Calculated properties

DFT (r2SCAN) run on amorphous multicomponent oxide with In, Ga and Zn cations in a mole ratio of 5:1:6, O atom (bonded to 2 In, 1 Ga and 1 Zn; 2.37 Å from the defect) at interstitial H (charge +1; as a hydroxyl; nearest metals In at 2.6 Å, In at 2.7 Å, In at 2.7 Å, Zn at 2.9 Å and Ga at 2.9 Å) (remark: such values missed their lab check; a learned potential made the glass; includes a lasting rearrangement of the glass) finished: ¹⁷O quadrupolar coupling constant C_Q = 3.85 MHz, ηQ = 0.85
ωB97X-D3(BJ) run on transition state of the gas-phase reaction Mo(MeCp)(CO)(NO) + Si(OH)3(Si(OH)3) → Mo(Si(OH)3)2(MeCp)(CO)(NO), singlet path; second reactant: a molecular model of an oxygen vacancy, which is an Si-Si bond; surface modeled: silica (remark: another of the model's groups binds in the highest saddle, which may lie too low) finished: breaking Si–Si bond length = 2.39 Å, MBO of the breaking Si–Si bond = 0.68, interatomic distance of the shorter forming Mo-Si bond = 2.91 Å, transition-state Mayer bond order of the shorter forming Mo-Si bond = 0.27, Mo···Si distance, longer forming bond = 2.95 Å, Mo–Si Mayer BO, longer forming bond = 0.30
a mean-field microkinetic model on optB88-vdW//rev-vdW-DF2 (worse than guessing on published processes) run on thermal ALD of Ru on Ru(10-11) from Ru(acac)2(CO)2, then H2, doses: 10 Pa for 2 s then 100 Pa for 10 s, with 5 s purges, acac: acetylacetonate (remark: this model missed its lab check; the precursor already loosens a ligand as it lands; the model has no sink for the precursor's carbon, so any that stays limits growth; no growth of Ru, with solid C favoured; that may be false, as this functional puts deposition too far uphill) finished: net growth per cycle (GPC) of Ru at 100 °C = 0.00 atoms/nm², net growth per cycle (GPC) of Ru at 300 °C = 0.058 atoms/nm²
r²SCAN-D4/SMD//B3LYP-D4 with 12 explicit outer waters run on the aqueous equilibrium [Co(C2HO4)(H2O)5]²⁺ ⇌ [Co(C2O4)(H2O)4]⁺ + H2O + H⁺, ligand, in any protonation state: oxalate (remark: the same calculation in ωB97M-V/SMD missed its lab check; the method's mean absolute error on like measurements is 2.6 log units; a structure keeps a stray imaginary mode) finished: acidity constant pK_a at 25 °C = -7.3
hybrid DFT (HSE06) run on HfSiO4 (space group I41/amd), Si on Hf's site next to Si on Hf's site, charge +1, spin 1/2, about C1 symmetry, nucleus: Hf with 8 O at 1.98 to 2.35 Å, 2.35 Å from the atom with the most spin finished: integrated spin magnetization in the atom's Voronoi volume = -0.008 electrons, p-orbital spin population in the atom's PAW sphere = -0.001 electrons, d-projected spin magnetization within the atom's PAW sphere = -0.008 electrons
PBEsol on HSE06 geometries run on rutile TiO₂ (space group P4₂/mnm), point defect Os_{Ti}, charge 0, spin 1, about D2h symmetry, nucleus: O with 3 Ti at 1.90 to 1.99 Å, 5.39 Å from the atom with the most spin, mean of 4 alike finished: isotropic ¹⁷O HFCC = -0.24 MHz, axial component of the ¹⁷O hyperfine tensor, (A∥ − A_iso)/2 = -0.31 MHz, integrated spin magnetization in the atom's Voronoi volume = 0.004 electrons
LC-ωPBE-D3(BJ)/SMD//B3LYP-D4 run on HBr attack on an Al(OH)₂(H₂O)-NHAl(OH)₂(H₂O) cluster representing AlN with Al–N bond rupture in aqueous medium, pathway with the new ligand coordinating to the metal first, 3 additional explicit waters, preformed etchant complex at 1 mol/L (remark: this method missed its lab check; the metal has fewer neighbors than in many solids, so may react far more easily than its film; the metal may hold too few waters; ωB97M-V's barriers on metals are below measured ones; forms with a further bridge, which can be much lower, were left out) finished: Gibbs free energy barrier at 25 °C (largest rise from the reactants or any preceding minimum) = 79.1 kJ mol⁻¹, per-bond log10 TST rate (rate in s⁻¹) for 1 M preassociated etchant at T = 25 °C = -1.1
DFT-PBEsol run on F diffusion along the Σ9 (114)[11̄0] symmetric tilt grain boundary in bcc Mo (remark: the same calculation in r2SCAN missed its lab check) finished: energy difference between substitutional F and the most stable state of F there = 0.95 eV, interstitial fluorine energy relative to the most stable fluorine state there = 0.00 eV